Calculated properties

* BeZn4S2Se3 [R3m]: SG4 calculated energy gap 1.6 eV
* Ruddlesden-Popper K3Zn2F7, (100) in-plane biaxial strain of +2.4%, no out-of-plane cell relaxation: LDA+U calculated energy gap 4.7 eV